First-principles data

ωB97X-D3(BJ) predicts that gaseous W(CO)4(py)⁺ (doublet, cation of: tetracarbonyl(pyridine)tungsten) has a minimum center–ligand bond length r(W–C) of 2.004 Å, a longest W–C distance from the central atom to a ligand of 2.066 Å, a distance between the tungsten and nitrogen atoms of 2.212 Å, a minimum C-W-C angle of 87 °, a widest C–W–C angle of 179 ° and a min ∠C-W-N of 91 °.